DFT results

[vdW-DF2] In5GaP6 (space group P1), S substituting for P (site 2 of 3), 1 in 18 (remark: doubtful: it includes the strain energy of another functional's geometry): energy of substitution = -0.35 eV
[r2SCAN+SOC] Y5Si3 (space group P63/mcm), Sr substituting for Y (15-fold site), 1 in 20 (remark: doubtful: it includes the strain energy of another functional's geometry): energy of substitution = 1.08 eV